Within r²SCAN+rVV10, the 6-cation-layer brookite TiO₂(010) slab in vacuum (indexed on a 9.2 × 5.4 × 5.1 Å cell, with 2 H2O taken up on each face per 47 Å² cell) (remark: not checked against measurements; sensitive to the arrangement of H) is found to have a magnitude of the vacuum-level offset between the two faces of 0.00 eV and an ionisation energy minus that of the adsorbate-free film (taken from the bulk valence band edge, mean of both sides) of -0.33 eV. a cubic-derived (Fm-3m) ZrO₂ (110) film with 8 layers of metal ions and vacuum on both sides (with 3 H2O taken up on each face per 36 Å² cell) was studied in PBEsol on r²SCAN+rVV10 geometries (remark: not checked against measurements; the film left that phase as it relaxed, and what it became depends on the search; some molecules are loosely bound and turn easily; sensitive to the arrangement of H), where its magnitude of the vacuum-level offset between the two faces equals 1.21 eV. a vacuum-separated HfO₂ (112) slab containing 8 cation planes and constructed from the tetragonal structure (space group P42/nmc) (indexed on a 3.6 × 3.6 × 5.2 Å cell, with 1 NH3 taken up on each face per 36 Å² cell) was studied in r²SCAN on r²SCAN+rVV10 geometries (remark: not checked against measurements; it may have no barrier to the lower form; sensitive to the arrangement of H; only metastable), where its magnitude of the vacuum-level offset between the two faces equals 0.08 eV. a free-standing (211) slab of antipolar orthorhombic (Pbca) Hf₀.₅Zr₀.₅O₂ with 5 cation layers (indexed on a 10.0 × 5.2 × 5.1 Å cell, Hf and Zr in alternate planes, with 4 H2O taken up on each face per 90 Å² cell) was studied in LDA on r²SCAN+rVV10 geometries (remark: not checked against measurements; sensitive to the arrangement of H), where its magnitude of the vacuum-level offset between the two faces equals 0.40 eV.